Calculated properties

MAX-phase Ta2GaC, (0001)-plane biaxial strain: -1.2% / hybrid DFT (HSE06) / density of electronic states g(E) within roughly 0.2 eV on either side of the Fermi level 0.293 states/eV per atom / E(ε) − E(0) 4.601 meV/atom / half-trace of the in-plane stress tensor (compression negative) -4.486 GPa
NaLi3Sr2Se4 (Cm) / hybrid DFT (HSE06) / electron effective mass 0.26 m0